Simulation summary

formula; space group; functional; result
YFe(AsO4)2; I-4m2, #119; r2SCAN+U and HSE06; "elastic stiffness constant C11 234 GPa; elastic stiffness constant C12 52.0 GPa; elastic stiffness constant C13 111 GPa; elastic stiffness constant C33 339 GPa; elastic stiffness constant C44 65.2 GPa; elastic stiffness constant C66 27.8 GPa"
Y3RuO7; Amm2, #38; r2SCAN and HSE06; "elastic stiffness constant C11 299 GPa; elastic stiffness constant C12 127 GPa; elastic stiffness constant C13 77.7 GPa; elastic stiffness constant C22 293 GPa; elastic stiffness constant C23 93.7 GPa; elastic stiffness constant C33 136 GPa"
Zr3O3N2; Cm, #8; r2SCAN; "elastic stiffness constant C44 108 GPa; elastic stiffness constant C55 81.9 GPa; elastic stiffness constant C66 31.8 GPa; elastic stiffness constant C15 6.3 GPa; elastic stiffness constant C25 2.8 GPa; elastic stiffness constant C35 0.8 GPa"
Y3Au3Bi4; I-43d, #220; r2SCAN+rVV10 and r2SCAN; "elastic stiffness constant C11 130 GPa; elastic stiffness constant C12 56.4 GPa; elastic stiffness constant C44 40.7 GPa"